Si dangling bond (three O back bonds) near the SiO₂/Si(001) interface (model 2), 2.6 Å into the amorphous SiO2 from interface 1, total charge 0, reaction: among the atoms of Si• + HCl, a step that breaks H-Cl and Si-H and forms Si-H and Si-Cl / r²SCAN+rVV10 (remark: one path at one site in one model; not checked against measurements) / IS energy referenced to the separated reactants, neutral dangling bond and gas-phase HCl -0.83 eV / FS energy referenced to the separated reactants, neutral dangling bond and gas-phase HCl -0.35 eV / reaction energy at infinite separation of reactants and products -0.22 eV
Si dangling bond (three O back bonds) near the interface of SiO₂ with the polar faces of 4H-SiC, 4.6 Å into the amorphous SiO2 from interface 1, the Si face, (0001), of 4H-SiC against SiO2, total charge 0, reaction: Si• + HCl → Si-Cl + H / RPBE (remark: one path at one site in one model; not checked against measurements) / IS energy referenced to the separated reactants, neutral dangling bond and gas-phase HCl 0.56 eV / saddle-point energy relative to the neutral dangling bond and HCl at infinite separation 1.03 eV / FS energy referenced to the separated reactants, neutral dangling bond and gas-phase HCl 0.59 eV / reaction energy at infinite separation of reactants and products 0.38 eV